Task: estimate the PBEsol on HSE06 geometries result for F replacing O next to N replacing O in ordered Hf₀.₅Zr₀.₅O₂ [Pc] (polar orthorhombic phase, Hf and Zr in alternate (001) planes, charge -1, spin 1/2, on the O site with 1 Hf and 2 Zr at a mean 2.11 Å and the O site with 2 Hf and 2 Zr at a mean 2.19 Å, about C1 symmetry, nucleus: Zr with 6 O at 2.11 to 2.41 Å and 1 F at 2.17 Å, with the most spin).
Answer: net spin on the atom (in its Voronoi cell) 0.335 electrons

Q: What does r2SCAN on HSE06 geometries give for a substitutional As atom next to a substitutional S atom in diamond cubic Si (charge 0, spin 1/2, about Cs symmetry, nucleus: Si with 1 S at 2.30 Å and 3 Si at 2.33 to 2.35 Å, with the most spin, mean of 2 alike) (remark: the cell is far too small for this state)?
A: The net spin on the atom (in its Voronoi cell) is 0.096 electrons.